Calculated properties

α-quartz SiO2 [P3221], C on Si's site next to interstitial H, charge +1, atom: C with 3 O at 1.28 to 1.29 Å, part of the defect
functional: HSE06 ΔSCF on r2SCAN geometries
remark: such values missed their lab check
C 1s core-level shift with respect to C_Si in the 0 charge state: 1.38 eV

PdGa [P213], r2SCAN structure
functional: r2SCAN + Boltzmann transport with a constant mean free path
remark: this method missed its lab check
ordinary low-field Hall coefficient R_H at 295 K (negative for electrons): 6.02 ×10⁻¹⁰ m³/C

reaction Ir(EtCp)(chd)(g) + 26 H2O(g) → Ir(s) + 13 CO2(g) + 69/2 H2(g), chd: 1,3-cyclohexadiene
functional: rev-vdW-DF2
remark: this method missed its lab check, putting depositions too far uphill
ZPE-uncorrected reaction energy (electronic energies only): 11.59 eV
reaction Gibbs energy at 200 °C with all gaseous species at partial pressures of 1 bar: -5.03 eV
reaction Gibbs energy at 300 °C with all gaseous species at partial pressures of 1 bar: -7.22 eV
reaction Gibbs energy at 400 °C with all gaseous species at partial pressures of 1 bar: -9.50 eV

bare (111) face of copper, reaction SiH3(nBu) → SiH2(nBu)* + H* (SiH3(nBu) = butylsilane), 0.88 nm² cell
functional: optB88-vdW//r2SCAN+rVV10
remark: not checked against measurements
reaction energy to the adsorbed products relative to the separated reactants (annealed surface): -0.90 eV

bare (110) face of tungsten, reaction MoOCl4 → MoOCl3* + Cl* at a full inhibitor layer of butanethiol (bound by BuSH → C4H9* + S* + ½ H2; 2.7 per nm²), less one molecule per cell,, 1.48 nm² cell, gas at 10 Pa
functional: transition-state theory on optB88-vdW//r2SCAN+rVV10
remark: not checked against measurements; other bonds change too; the product can fall back, so it assumes a further step that takes 1 s; with estimated vibrations
log10 of the site-normalised net rate (s⁻¹) at 250 °C, parallel reactions not considered: 4.1
log10 of the site-normalised net rate (s⁻¹) at 400 °C, parallel reactions not considered: 3.9
log10 of the site-normalised net rate (s⁻¹) at 550 °C, parallel reactions not considered: 3.4

non-crystalline In-Zn oxide of metal composition In:Zn = 1:5, O atom (bonded to 1 In and 3 Zn; 2.51 Å from the defect) at an O vacancy holding two H (charge +2; as one H on metal and a hydroxyl; the missing O was bonded to 1 In and 3 Zn; nearest metals Zn at 1.9 Å, Zn at 2.2 Å, In at 2.3 Å, Zn at 2.8 Å and Zn at 3.1 Å)
functional: DFT-r2SCAN
remark: not checked against measurements; a learned potential made the glass; without the cell's charged background, about 0.2 eV higher per unit of positive charge; with the core hole its sign may differ
O 1s XPS binding energy shift (initial-state approximation) referenced to the mean of all O sites in the defect-free film: 0.35 eV
initial-state chemical shift of the O 1s XPS binding energy from the same atom's defect-free value: 0.28 eV

CH3OH* dissociation to CH3O* + H* on Ni-terminated δ-Ni2Si(100) (cell axes ordered b < a < c)
functional: rev-vdW-DF2
remark: this method missed its lab check
E_TS − E_IS, with the adsorbed reactant as initial state: 0.91 eV
transition-state energy relative to the gas-phase reactant: 0.08 eV

epsilon-Au3In, with the a axis shorter than b
functional: DFT-r2SCAN
remark: not checked against measurements
ballistic conductance per unit area across the (001) plane: 0.723 ×10¹⁵ S/m²
ballistic conductance per unit area across the (100) plane: 0.833 ×10¹⁵ S/m²
ballistic conductance per unit area across the (010) plane: 0.809 ×10¹⁵ S/m²
ballistic conductance per unit area across the (110) plane: 0.843 ×10¹⁵ S/m²
ballistic conductance per unit area across the (101) plane: 0.807 ×10¹⁵ S/m²
ballistic conductance per unit area across the (011) plane: 0.772 ×10¹⁵ S/m²

cleavage of free HfO2⁺ into HfO and O with the charge retained on the O fragment
functional: ωB97M-V//ωB97X-D3(BJ)
remark: not checked against measurements
dissociation energy at 0 K: 10.06 eV

Na + V system (two neutral atoms in free space), lowest electronic state found, head-on collision, by centre-of-mass energy
functional: scalar-relativistic r2SCAN
remark: not checked against measurements; r2SCAN's free V atom has a configuration that isn't the lowest in CCSD(T)
r_min(E = 1 eV): 2.005 angstrom
r_min(E = 3 eV): 1.735 angstrom
r_min(E = 10 eV): 1.404 angstrom
r_min(E = 30 eV): 1.149 angstrom
r_min(E = 100 eV): 0.862 angstrom
r_min(E = 300 eV): 0.607 angstrom

amorphous-phase Ga2O3, Ga atom (neighbours O at 1.89, 1.96, 2.04 and 2.07 Å; H at 1.52 Å; nearest metal Ga at 2.86 Å; 1.52 Å from the defect) at interstitial H (charge -1; as H on metal; nearest metals Ga at 1.5 Å, Ga at 2.9 Å, Ga at 2.9 Å, Ga at 3.0 Å and Ga at 3.3 Å)
functional: LAK on r2SCAN geometries
remark: such values missed their lab check; a learned potential made the glass; usually not the lowest form at this charge
⁷¹Ga QCC (C_Q): -46.0 MHz
quadrupole asymmetry parameter η: 0.42

InGaZnO4 in a low-density amorphous state at 4.75 g/cm³, O atom (bonded to 4 Zn at 1.90 to 2.03 Å), defect-free, quenched sample 6
functional: HSE06 on r2SCAN geometries
remark: such values missed their lab check; a learned potential made the glass
¹⁷O C_Q: 1.87 MHz

Ca and Si co-doped wurtzite AlN (16.7% and 16.7% of cation sites, respectively), (0001) film at 0% biaxial strain, one quasi-random Al32Ca8Si8N48 cell
functional: r2SCAN+rVV10
mean Born effective charge of aluminum at right angles to the c axis: 2.59 e
mean Z*_∥(Al), parallel to c: 2.70 e
mean Born effective charge of calcium at right angles to the c axis: 2.19 e
mean Z*_∥(Ca), parallel to c: 2.21 e
mean Born effective charge of silicon at right angles to the c axis: 3.10 e
mean Z*_∥(Si), parallel to c: 3.16 e

gaseous ZnH(CF3), name: hydrido(trifluoromethyl)zinc
functional: PBE0-D3(BJ)//ωB97X-D3(BJ)
remark: not checked against measurements
first vertical ionization energy: 10.83 eV
first adiabatic ionization energy: 9.96 eV
EA_adiab: 0.32 eV
VDE of the anion: 1.30 eV

uncovered Pt(111) substrate, one impact of a neutral 6.8 eV Xe atom, incident at 30° from the normal, on a line that passes 1.76 Å from Pt at the top and 1.02 Å from Pt at the top, slab at 0 K
functional: r2SCAN molecular dynamics
remark: not checked against measurements; one trajectory, not a mean
final number of broken substrate bonds: 0.00

non-crystalline Ga-Zn oxide of metal composition Ga:Zn = 1:1, Ga atom (bonded to 4 O; 3.46 Å from the defect) at interstitial H (charge -1; as a hydroxyl; nearest metals Zn at 2.3 Å, Ga at 2.3 Å, Ga at 2.5 Å, Ga at 3.2 Å and Zn at 3.3 Å)
functional: HSE06 on r2SCAN geometries
remark: such values missed their lab check; a learned potential made the glass; it may ionize in a larger cell; metals trap two of the electrons, and in HSE06 such forms are almost never as stable as charge +1; includes a lasting rearrangement of the glass
⁷¹Ga QCC (C_Q): -22.1 MHz

Ru(cyclo[C(CHCH3)CHCHCHCH])(EtCp) adsorbed on Ru/Si-terminated CsCl-type RuSi(110)
functional: rev-vdW-DF2
length of the C–H bond in the adsorbed state: 1.20 angstrom

baddeleyite-type HfO2, silicon at the hafnium position paired with hydrogen at an interstitial site, charge -1, C1 symmetry, local vibrational mode: the 2nd highest of 6, a bend or wag of H across its bond to Si
functional: DFT-r2SCAN
harmonic vibrational frequency: 983 cm^-1
wavenumber ν̃ in the harmonic approximation (Si-30 replacing Si-28 on the defect's Si site): 981 cm^-1

t-Hf0.5Zr0.5O2 (110) slab in vacuum (P42/nmc, 6 cation layers), indexed on a 3.6 × 3.6 × 5.2 Å cell, Hf and Zr in alternate planes, with 4 H2O taken up on each face per 26 Å² cell
functional: LDA on r2SCAN+rVV10 geometries
remark: the same calculation in r2SCAN+rVV10 missed its lab check
surface energy σ (mean of both faces, relative to the crystal and free H2O at 0 K): -1.9 J/m²
ΔE_ads per H2O vs. the bare slab (exothermic if negative): -1.669 eV

the reaction Rh(CH3C(O)CHC(CH2)O)(acac)* → Rh(acac)* + CH3C(O)CHC(CH2)O* on Rh(111) precovered with 2.5 I per nm², 1.57 nm² cell, acac: acetylacetonate
functional: rev-vdW-DF2
remark: this method missed its lab check on clean surfaces' barriers; DFT didn't follow the whole path
E_TS − E_IS, with the adsorbed reactant as initial state: 1.38 eV
transition-state energy relative to the separately adsorbed products: 0.90 eV

monoclinic CoSb2, r2SCAN structure, axes b < a < c
functional: LAK
remark: its Fermi surface is small, so slight doping could change this greatly
resistivity times electron mean free path (same λ for all states, from the directional mean of the conductivity): 160 ×10⁻¹⁶ Ω m²

a-Al2O3 with a surface OH coverage of 7.2 per nm², reaction O-H* + Mo(NtBu)2(NMe2)2 → O-Mo(NtBu)2(NMe2)* + HNMe2 (Mo(NtBu)2(NMe2)2 = bis(tert-butylimido)bis(dimethylamido)molybdenum) at a full inhibitor layer of (dimethylamino)trimethylsilane (bound by SiMe3(NMe2) + H* → SiC3H9* + C2H7N; 2.7 per nm²), 1.11 nm² cell
functional: r2SCAN+rVV10
remark: not checked against measurements; crowded by its periodic images; one patch of a glass that a learned potential made; the slab has a lower form
ΔE‡ (from the adsorbed state): 2.92 eV

rutile-phase TiO2 containing 2 Al in place of Ti and 1 vacant O site per 8 formula units, lowest arrangement found, (101) film strained 50% of the way to the lattice of MoO2, space group P1, the ideal rutile cell's axes, single domain at 0 K and fixed strain
functional: r2SCAN+rVV10 with PBEsol's Born charges and ε∞
remark: this method missed its lab check; the cell is polar, so this may be a frozen ferroelectric's response; undoped rutile TiO2 comes out much too soft
average total (electronic + ionic) dielectric constant: 45.1
out-of-plane ε(0): 62.0
zero-frequency relative permittivity along a: 26.9
static ε_r along b: 29.1
total (ionic + electronic) dielectric constant in the c direction: 79.4

TaBr(a) → Ta(a) + Br(a) dissociation step on the Si-terminated TaSi2(10-12) facet
functional: harmonic transition-state theory on RPBE//rev-vdW-DF2
log₁₀ of the forward rate constant k_f (s⁻¹) at 200 °C: -4.8
log₁₀ of the forward rate constant k_f (s⁻¹) at 300 °C: -1.8
log₁₀ of the forward rate constant k_f (s⁻¹) at 400 °C: 0.3
log10 of the reverse rate constant in s⁻¹ at 300 °C, per site at unit coverages: 10.6

the gas-phase reaction SiMe2(OMe)2 + H2O → SiMe(OH)(OMe)2 + CH4
functional: transition-state theory on PBE0-D3(BJ)
remark: not checked against measurements; the barrier from the reactants' complex may be much higher
log10 k_eff (s⁻¹) per molecule at 100 Pa co-reactant pressure and 200 °C: -16.9
log10 k_eff (s⁻¹) per molecule at 100 Pa co-reactant pressure and 300 °C: -13.6
log10 k_eff (s⁻¹) per molecule at 100 Pa co-reactant pressure and 400 °C: -11.3

gas-phase reaction [Sc(vinyl)3]2 → 2 Sc(vinyl)3
functional: ωB97M(2)//PBE0-D3(BJ)
remark: not checked against measurements
Δ_dissH(298 K): 182.1 kJ/mol

non-crystalline In–Ga–Zn oxide with [In]:[Ga]:[Zn] = 3:1:2, O atom (bonded to 1 In, 1 Ga and 2 Zn; 3.50 Å from the defect) at interstitial H (charge +1; as a hydroxyl; nearest metals Ga at 2.7 Å, In at 2.8 Å, In at 2.8 Å, In at 2.8 Å and Zn at 2.9 Å)
functional: HSE06 on r2SCAN geometries
remark: such values missed their lab check; a learned potential made the glass; includes a lasting rearrangement of the glass; the sign means little, as η is near 1
¹⁷O C_Q: 2.52 MHz

non-crystalline In–Ga–Zn oxide with [In]:[Ga]:[Zn] = 2:1:2, In atom (neighbours O at 2.12, 2.13, 2.16, 2.22, 2.24 and 2.35 Å; nearest metal Ga at 3.14 Å), defect-free, quenched sample 2
functional: LAK ΔSCF on r2SCAN geometries
remark: not checked against measurements; a learned potential made the glass
In 3d binding energy relative to the average for indium in the defect-free film: 0.11 eV

an adlayer of CH3O on Si-terminated MnP-type RhSi(011) (axes b < a < c), 1.58 nm² cell
functional: RPBE//rev-vdW-DF2
remark: not checked against measurements
ΔE_f per adsorbate at θ = 0.6 nm⁻² (ref. CH4(g), H2O(g), H2(g)): 0.38 eV
ΔE_f per adsorbate at θ = 2.5 nm⁻² (ref. CH4(g), H2O(g), H2(g)): 0.42 eV
ΔE_f per adsorbate at θ = 5.1 nm⁻² (ref. CH4(g), H2O(g), H2(g)): 0.45 eV

diamond-cubic Ge [Fd-3m], substitutional carbon atom paired with a substitutional phosphorus atom, at the measured lattice, charge -1
functional: DFT-r2SCAN
remark: such values missed their lab check; one k-point can split like atoms by about 0.3 eV
Ge 2p core-electron binding energy shift ΔCEBE referenced to defect-free bulk (initial-state model, mean of 3 atoms at a distance of 2.6 Å from the defect centre): -0.23 eV
Ge 2p core-electron binding energy shift ΔCEBE referenced to defect-free bulk (initial-state model, mean of 3 atoms at a distance of 3.3 Å from the defect centre): -0.02 eV
Ge 2p core-electron binding energy shift ΔCEBE referenced to defect-free bulk (initial-state model, mean of 5 atoms at a distance of 3.9 Å from the defect centre): -0.13 eV
Ge 2p core-electron binding energy shift ΔCEBE referenced to defect-free bulk (initial-state model, mean of 3 atoms at a distance of 4.8 Å from the defect centre): -0.40 eV
Ge 2p core-electron binding energy shift ΔCEBE referenced to defect-free bulk (initial-state model, mean of 2 atoms at a distance of 4.9 Å from the defect centre): -0.24 eV
Ge 2p core-electron binding energy shift ΔCEBE referenced to defect-free bulk (initial-state model, mean of 3 atoms at a distance of 5.5 Å from the defect centre): -0.26 eV

a Si dangling bond (backed by one Ge, one O and one Si) with added S near the interface of HfO2/SiO2 on Si0.75Ge0.25(001) strained to Si, 0.6 Å into the Si0.75Ge0.25 from interface 1, the upper (001) face of Si0.75Ge0.25 against SiO2
functional: HISS
remark: one site in one model; shallow levels aren't counted; a lower structure may be missing; the passivant also bonds to other atoms; the defect moves or rebonds away from this site
charge state with minimum formation energy at the Si0.75Ge0.25 VBM: 1 e
stable charge state at the CBM of Si0.75Ge0.25: -1 e

antipolar orthorhombic (Pbca) ZrO2 with Gd on 6.25% of the cation sites, Si on 3.12% of the cation sites and compensating vacancies on 1.56% of the O sites, stress-free, one quasi-random Zr29Gd2SiO63 cell
functional: HSE06 on r2SCAN+rVV10 geometries
remark: not checked against measurements; 4f levels left out
highest occupied energy level vs. that of the polar Pca2_1 polymorph, aligned on the anions: -0.12 eV
conduction band edge relative to that of the polar Pca21 phase, with levels aligned at the anions: 0.02 eV